a-InGaZnO4 obtained at a quenching rate of 3 K ps⁻¹, O atom (of a hydroxyl; neighbours Ga at 1.85 Å (which has 4 O), Ga at 2.14 Å (5 O); H at 0.992 Å; 0.99 Å from the defect) at interstitial H (charge +1; as a hydroxyl; nearest metals Ga at 2.3 Å, Ga at 2.6 Å, In at 2.8 Å, In at 3.1 Å and In at 3.1 Å) by LAK ΔSCF on r2SCAN geometries (remark: a learned potential made the glass; without the cell's charged background, about 0.2 eV higher per unit of positive charge) => O 1s BE shift vs. mean O BE of the defect-free film 1.57 eV